1. CuAu-ordered GaAlAs2 (P-4m2), Au on Al's site, an ordered alloy: DD-RSH-CAM distance from the Au atom to its nearest neighbour, As (charge -2) 2.50 Å, displacement of the Au atom from the lattice site (charge -2) 0.04 Å
2. zinc-blende InAs (F-43m), interstitial Au: HSE06 distance from the Au atom to its nearest neighbour, As (charge +1) 2.60 Å